First-principles data

1. α-cristobalite SiO2(101) with 4.9 single silanols per nm², C atom (in C9H21HfO3; bonded to H, O and 2 C; one of 3 alike) of the adsorbed product of the step O-H* + Hf(OiPr)4 → O-Hf(OiPr)3* + iPrOH, coverage 0.61 per nm²: r²SCAN on r²SCAN+rVV10 geometries (remark: the product may have lower forms) Bader charge of C (ground state) 0.57 e, Bader charge of C (with the core hole, counting its charge) -0.51 e, adsorbate's gain of Bader electrons with the core hole (which overstates the charge transfer) 0.09, range of the initial-state C 1s shifts over the like atoms (highest less lowest) 0.07 eV